First-principles data

crystal  space group  case  method  calculated min. direct gap [eV]
silver bifluoride (AgHF2)  R-3m  at 8 GPa  rSCAN  2.296